| Compound | Method | Remark | Result |
|---|---|---|---|
| Au adatom on freestanding monolayer 2H-WSe2 under 4% biaxial tensile strain | rev-vdW-DF2 | its spin or shape changed in this method; not checked against measurements | formation energy when neutral (from fcc Au) 2.48 eV |
| Mg_BV_N in an unsupported honeycomb BN monolayer (h-BN) | r2SCAN+rVV10 | depends on the cell's size; a lower bound, as the guest's own compounds aren't counted; not checked against measurements | formation energy when neutral (B-rich, with Mg from hcp Mg) 5.39 eV; formation energy when neutral (N-rich, with Mg from hcp Mg) 5.39 eV |
| vacancy of In beside an adatom of H in free-standing monolayer InSe | r2SCAN+rVV10 | not checked against measurements | formation energy when neutral (from H2 gas and solid In) 2.07 eV |
| CH on Se's site in free-standing monolayer 1T-SnSe2 | HSE06 | a lower bound, as the guest's own compounds aren't counted; not checked against measurements | formation energy when neutral (Sn-rich, with C from graphite and H from H2 gas) 2.84 eV; formation energy when neutral (Se-rich, with C from graphite and H from H2 gas) 3.45 eV |
| Al replacing one Sn atom in isolated 1L puckered SnSe | rev-vdW-DF2 | a lower bound, as the guest's own compounds aren't counted; not checked against measurements | formation energy when neutral (Sn-rich, with Al from fcc Al) 0.07 eV; formation energy when neutral (Se-rich, with Al from fcc Al) -0.62 eV |
| substrate-free 1L 2H-MoTe2 with one Fe adatom | HSE06 | the same atoms are lower as another defect; a hybrid suits the metal reservoir poorly; not checked against measurements | formation energy when neutral (from bcc Fe) 2.64 eV |
| adjacent Nb_W–F_S complex in free-standing monolayer 2H-WS2 | HSE06 | not checked against measurements | formation energy when neutral (from bcc Nb, F2 gas, bcc W and α-S) -2.39 eV |
| Si-for-S substitution in a freestanding monolayer of GaS | rev-vdW-DF2 | not checked against measurements | formation energy when neutral (from diamond-structure Si and α-S) 3.15 eV |
| Al replacing one Sn atom in isolated 1L puckered SnS | r2SCAN+rVV10 | not checked against measurements | formation energy when neutral (from fcc Al and α-Sn) -0.36 eV |
| free-standing Janus MoSSe ML (2H) containing F at one S site | r2SCAN+rVV10 | not checked against measurements | formation energy when neutral (from F2 gas and α-S) -0.52 eV |
| Sb on Se's site in free-standing monolayer 1T-ZrSe2 | HSE06 | a lower bound, as the guest's own compounds aren't counted; not checked against measurements | formation energy when neutral (Zr-rich, with Sb from solid Sb) 0.61 eV; formation energy when neutral (Se-rich, with Sb from solid Sb) 2.96 eV |
| platinum adatom on free-standing single-layer 1T-PtS2 | HSE06 | a hybrid suits the metal reservoir poorly; not checked against measurements | formation energy when neutral (from fcc Pt) 2.27 eV; formation energy when neutral (Pt-rich) 2.27 eV; formation energy when neutral (S-rich) 3.70 eV |
| Nb on Mo's site beside C on S's site in free-standing monolayer 2H-MoS2 | HSE06 | not checked against measurements | formation energy when neutral (from bcc Nb, graphite, bcc Mo and α-S) 3.58 eV |
| Se-site Nb in free-standing 2H-MoSe2 single layer | r2SCAN+rVV10 | not checked against measurements | formation energy when neutral (from bcc Nb and solid Se) 4.06 eV |
| Ni adatom (on S face) on free-standing Janus 2H-WSSe monolayer | HSE06 | a hybrid suits the metal reservoir poorly; not checked against measurements | formation energy when neutral (from fcc Ni) 1.64 eV |
| inner-site C_N defect in an isolated WSi2N4 monolayer | HSE06 | depends on the cell's size; not checked against measurements | formation energy when neutral (from graphite and N2 gas) 3.02 eV |